| Formula | Space group | Case | Method | Result |
|---|---|---|---|---|
| AlSiSr | Cmcm | on the lattice of CaAlSi | HISS | mean density of states in a window of roughly ±0.2 eV centred on EF 0.341 states/eV per atom |
| AsBePPb | I212121 | - | PBEsol | mean density of states in a window of roughly ±0.2 eV centred on EF 0.049 states/eV per atom; shear modulus (VRH average) 38.25 GPa; Hill-averaged Young's modulus 95.93 GPa; Poisson's ratio (Voigt–Reuss–Hill average) 0.254; polycrystalline longitudinal sound velocity 4.335 km/s; polycrystalline shear wave velocity 2.490 km/s |